Simulation summary

Within DD-PBE0 on HSE06 geometries, the O_i-F_i complex in 4H-SiC (space group P63mc, no. 186) (4H polytype, charge 0, spin 1/2, about Cs symmetry, nucleus: Si with 4 C at 1.88 to 1.91 Å, 4.6 Å from the atom with the most spin) (remark: this charge is never the stable one; the isotropic part lacks core polarization) is found to have an isotropic ²⁹Si hyperfine coupling a of -26.7 MHz and an axial ²⁹Si hyperfine coupling b (A∥ = a + 2b) of -4.82 MHz.
Within RPBE + transition-state theory with r²SCAN vibrations, ScSi (space group Cmcm) (0.2 at.% excess Si) (remark: the same calculation in r2SCAN missed its lab check on diffusion in compounds; a lower path may exist) is found to have a Arrhenius activation energy at 300 °C of the net-transport (not tracer) diffusivity of whole formula units (along c) of 2.72 eV, a log10 of the net-transport (not tracer) diffusivity of whole formula units in cm²/s at 100 °C (along c) of -39.9, a log10 of the net-transport (not tracer) diffusivity of whole formula units in cm²/s at 300 °C (along c) of -27.1 and a log10 of the net-transport (not tracer) diffusivity of whole formula units in cm²/s at 400 °C (along c) of -23.5.